{"formula": "CaMgPb2P4", "sg": "Aem2", "xc": "AM05", "DOS within ~0.4 eV of EF [states/eV per atom]": 0.149}